crystal & space group & theory & cell volume per atom [Å3/atom] \\
\hline
Zr-Ti-Co-Sn compound ZrTi2Co4Sn & I4/mmm & r²SCAN & 14.4 \\
TiFeH3 (titanium iron hydride) & Cmcm & r²SCAN & 6.9 \\